With r2SCAN, we obtain for Sr2Pd4Ge3Sb in P-4m2 a unscreened plasma energy of free electrons of 4.57 eV, a least unscreened plasma energy over polarisations of 2.59 eV, a lowest plasmon of 12.46 eV, a plasmonic quality −ε1/ε2 at 633 nm of 0.79, a sunlight absorbed by an opaque piece of 35 % and a daylight through a 10 nm film of 41 %. Calculations on TiCrRhAl in F-43m with r2SCAN yield a unscreened plasma energy of free electrons of 1.28 eV, a least unscreened plasma energy over polarisations of 1.16 eV, a lowest plasmon of 17.18 eV, a sunlight absorbed by an opaque piece of 47 %, a daylight through a 10 nm film of 17 % and a mean interband ε2 from 800 to 2500 nm of 22. Calculations on Pd2AgB in R3m with r2SCAN yield a unscreened plasma energy of free electrons of 5.71 eV, a least unscreened plasma energy over polarisations of 5.13 eV, a lowest plasmon of 10.98 eV, a plasmonic quality −ε1/ε2 at 633 nm of 0.06, a sunlight absorbed by an opaque piece of 40 % and a daylight through a 10 nm film of 27 %. Calculations on HfPd5Al in P4/mmm with r2SCAN yield a unscreened plasma energy of free electrons of 4.19 eV, a least unscreened plasma energy over polarisations of 3.66 eV, an interband onset of 0.57 eV, a sunlight absorbed by an opaque piece of 48 %, a daylight through a 10 nm film of 12 % and a width of hyperbolic range of 0.00 eV. Calculations on FeRh2 in P-3m1 with r2SCAN yield a unscreened plasma energy of free electrons of 5.75 eV, a least unscreened plasma energy over polarisations of 3.10 eV, a lowest plasmon of 9.33 eV, a plasmonic quality −ε1/ε2 at 633 nm of 0.56, a sunlight absorbed by an opaque piece of 24 % and a daylight through a 10 nm film of 13 %. Calculations on NbNi6Ge in P-6m2 with r2SCAN yield a unscreened plasma energy of free electrons of 2.81 eV, a least unscreened plasma energy over polarisations of 2.16 eV, a lowest plasmon of 16.81 eV, a sunlight absorbed by an opaque piece of 39 %, a daylight through a 10 nm film of 13 % and a width of hyperbolic range of 0.00 eV. Calculations on NdTe2 in P4/nmm with r2SCAN+rVV10 yield a unscreened plasma energy of free electrons of 4.86 eV, a least unscreened plasma energy over polarisations of 0.50 eV, a lowest plasmon of 15.57 eV, a sunlight absorbed by an opaque piece of 54 %, a daylight through a 10 nm film of 60 % and a width of hyperbolic range of 1.21 eV. Calculations on Zr3Bi in P4/mmm with r2SCAN yield a unscreened plasma energy of free electrons of 4.04 eV, a lowest plasmon of 16.37 eV, a plasmonic quality −ε1/ε2 at 633 nm of 0.02, a sunlight absorbed by an opaque piece of 41 %, a daylight through a 10 nm film of 23 % and a width of hyperbolic range of 0.00 eV. With r2SCAN, we obtain for TaRu2Zn in P4/mmm a unscreened plasma energy of free electrons of 4.71 eV, a least unscreened plasma energy over polarisations of 3.53 eV, a lowest plasmon of 14.70 eV, a sunlight absorbed by an opaque piece of 47 %, a daylight through a 10 nm film of 17 % and a width of hyperbolic range of 0.00 eV. With r2SCAN, we obtain for Pd8Ge2Se in C2/m a unscreened plasma energy of free electrons of 4.09 eV, a least unscreened plasma energy over polarisations of 3.20 eV, a lowest plasmon of 15.79 eV, a plasmonic quality −ε1/ε2 at 633 nm of 0.15, a sunlight absorbed by an opaque piece of 41 % and a daylight through a 10 nm film of 27 %. Calculations on CrNb2Se4 in C2/m with r2SCAN yield a unscreened plasma energy of free electrons of 1.24 eV, a least unscreened plasma energy over polarisations of 0.88 eV, a lowest plasmon of 21.17 eV, a sunlight absorbed by an opaque piece of 60 %, a daylight through a 10 nm film of 38 % and a width of hyperbolic range of 0.00 eV. With r2SCAN, we obtain for SrPt2SnSb in P21/m a unscreened plasma energy of free electrons of 4.74 eV, a least unscreened plasma energy over polarisations of 3.98 eV, a lowest plasmon of 12.78 eV, a plasmonic quality −ε1/ε2 at 633 nm of 0.42, a sunlight absorbed by an opaque piece of 41 % and a daylight through a 10 nm film of 38 %. Calculations on Sr2Au4GaSn3 in P-4m2 with r2SCAN yield a unscreened plasma energy of free electrons of 5.36 eV, a least unscreened plasma energy over polarisations of 4.87 eV, a lowest plasmon of 11.93 eV, a plasmonic quality −ε1/ε2 at 633 nm of 0.43, a sunlight absorbed by an opaque piece of 36 % and a daylight through a 10 nm film of 32 %. Calculations on Sc3SnN in Cmmm with r2SCAN yield a unscreened plasma energy of free electrons of 2.66 eV, a least unscreened plasma energy over polarisations of 2.28 eV, a lowest plasmon of 14.67 eV, a sunlight absorbed by an opaque piece of 54 %, a daylight through a 10 nm film of 30 % and a width of hyperbolic range of 0.00 eV. Calculations on Co3Al4 in R-3m with r2SCAN yield a unscreened plasma energy of free electrons of 3.24 eV, a lowest plasmon of 18.88 eV, a plasmonic quality −ε1/ε2 at 633 nm of 0.31, a sunlight absorbed by an opaque piece of 43 %, a daylight through a 10 nm film of 36 % and a mean interband ε2 from 800 to 2500 nm of 38. Calculations on La3Rh2Ag2Ge4 in Immm with r2SCAN yield a unscreened plasma energy of free electrons of 3.10 eV, a least unscreened plasma energy over polarisations of 2.93 eV, a lowest plasmon of 12.94 eV, a sunlight absorbed by an opaque piece of 50 %, a daylight through a 10 nm film of 31 % and a width of hyperbolic range of 0.00 eV. Calculations on LaIr2PdAl4 in R-3m with r2SCAN yield a unscreened plasma energy of free electrons of 4.25 eV, a least unscreened plasma energy over polarisations of 2.68 eV, a lowest plasmon of 16.15 eV, a plasmonic quality −ε1/ε2 at 633 nm of 0.18, a sunlight absorbed by an opaque piece of 41 % and a daylight through a 10 nm film of 29 %. Calculations on YRh2B2 in Fddd with r2SCAN yield a unscreened plasma energy of free electrons of 3.89 eV, a least unscreened plasma energy over polarisations of 3.05 eV, a lowest plasmon of 12.45 eV, a sunlight absorbed by an opaque piece of 50 %, a daylight through a 10 nm film of 31 % and a width of hyperbolic range of 0.00 eV. Calculations on Mg6AgAl2 in P-62m with r2SCAN yield a unscreened plasma energy of free electrons of 5.71 eV, a least unscreened plasma energy over polarisations of 5.19 eV, a lowest plasmon of 11.50 eV, a plasmonic quality −ε1/ε2 at 633 nm of 1.3, a sunlight absorbed by an opaque piece of 18 % and a daylight through a 10 nm film of 15 %. With r2SCAN, we obtain for Hf3Ir2PdAl3 in P-62m a unscreened plasma energy of free electrons of 3.49 eV, a least unscreened plasma energy over polarisations of 1.72 eV, a lowest plasmon of 17.74 eV, a sunlight absorbed by an opaque piece of 45 %, a daylight through a 10 nm film of 21 % and a width of hyperbolic range of 0.24 eV. Calculations on Sc3SnO in P4/mbm with r2SCAN yield a unscreened plasma energy of free electrons of 2.37 eV, a least unscreened plasma energy over polarisations of 2.18 eV, a lowest plasmon of 8.20 eV, a sunlight absorbed by an opaque piece of 51 %, a daylight through a 10 nm film of 42 % and a width of hyperbolic range of 0.00 eV. With r2SCAN, we obtain for Zr12AgZn3 in P4/mmm a unscreened plasma energy of free electrons of 3.04 eV, a least unscreened plasma energy over polarisations of 2.65 eV, a lowest plasmon of 14.19 eV, a plasmonic quality −ε1/ε2 at 633 nm of 0.32, a sunlight absorbed by an opaque piece of 36 % and a daylight through a 10 nm film of 22 %. Calculations on A15 Zr3Sn with r2SCAN yield a unscreened plasma energy of free electrons of 3.67 eV, a lowest plasmon of 16.25 eV, a plasmonic quality −ε1/ε2 at 633 nm of 0.26, a sunlight absorbed by an opaque piece of 39 %, a daylight through a 10 nm film of 28 % and a mean interband ε2 from 800 to 2500 nm of 44. With r2SCAN, we obtain for Zr2BeP in P21/m a unscreened plasma energy of free electrons of 3.75 eV, a least unscreened plasma energy over polarisations of 2.72 eV, a lowest plasmon of 18.36 eV, a sunlight absorbed by an opaque piece of 49 %, a daylight through a 10 nm film of 29 % and a width of hyperbolic range of 0.00 eV.